Computed values

| Formula | Symmetry | System | Theory | Remark | Result |
|---|---|---|---|---|---|
| γ-BiBO | P2₁/c, #14 | silicon-on-boron substitution, 4e site at (0.32, 0.66, 0.79), most favorable growth conditions for the defect | r2SCAN with HSE06 band edges | - | formation energy for E_F in the middle of the band gap 0.69 eV |
| ZrFe6Ge4 | R-3m | neutral Zr vacancy, Zr-rich | DFT-r2SCAN | - | formation energy before relaxation 2.81 eV; Δμ_tot 0.0 μ_B |
| MgCdTe2 | Pmc21 | Li on Mg's site | DD-RSH-CAM | - | ε(+/-) − E_v 0.50 eV; E_c − ε(+/-) 2.46 eV |
| Zn(NO₃)₂·2H₂O | P2₁/c, #14 | (0 1 0) surface, O termination above O, N, H, half a plane of O, H and Zn | r2SCAN+rVV10 | - | calculated surface bandgap E_g 3.62 eV |
| Ba2ZnO3 | C2/c | (010) surface, ending in half a plane of Zn4O2 over Ba2O3 | DFT-r2SCAN | - | energy of occupied surface states above the valence band maximum 0.12 eV; depth of empty surface states below the conduction band minimum 0.76 eV; mean tensile surface stress (τ_11 + τ_22)/2 1.0 N/m |
| SrRh₂O₆ | P-31m, #162 | (10-11) surface, 2 O termination above Rh, from the bulk band edges | DFT-r2SCAN | - | E_vac − E_CBM 5.66 eV |
| Mg₈Pd₂Zn | C2/m, #12 | (0 1 0) surface, Mg₈Pd₂Zn termination above Mg₈Pd₂Zn | DFT-r2SCAN | - | electron work function 3.81 eV |
| high-temperature clinoenstatite (MgSiO3) | C2/c | interstitial Si | DFT-HSE06 | further charges may be stable | ε(4+/2+) − E_v 2.39 eV; E_c − ε(4+/2+) 4.19 eV; ε(2+/0) − E_v 4.31 eV; E_c − ε(2+/0) 2.27 eV |
| Nb₀.₇₅V₀.₂₅B₂ | P6/mmm, #191 | random solid solution | DFT-r2SCAN | - | average volume per atom 8.9 Å3/atom |
| SrGa₂Si₂O₈ feldspar | - | gallium on the silicon site, crystallographic site 8f, atomic coordinates (0.14, 0.42, 0.9) | r2SCAN with HSE06 band edges | From another starting structure this defect rearranged the whole cell, so a lower form exists, its energies are upper limits, and its levels may be wrong | ε(0/-) − E_v 1.97 eV; E_c − ε(0/-) 3.89 eV |
| tetragonal arsenic(V) oxide | - | germanium-on-arsenic substitution, 4a site at x = 0.1, y = 0.1, z = 0, in equilibrium with the competing phases the host would decompose into | r2SCAN with HSE06 band edges | - | formation energy in the +1 charge state with the Fermi level at the valence band maximum 1.67 eV; formation energy in the 0 charge state with the Fermi level at the valence band maximum 1.79 eV; formation energy in the -1 charge state with the Fermi level at the valence band maximum 3.31 eV |
| MnFeSi2 | P21 | (001) surface, ending in Fe over Si and, on the other side, ending in MnSi over MnSi | DFT-r2SCAN | - | average surface energy 1.89 J m⁻²; mean surface stress (f_xx + f_yy)/2 (tension positive) 1.3 N/m |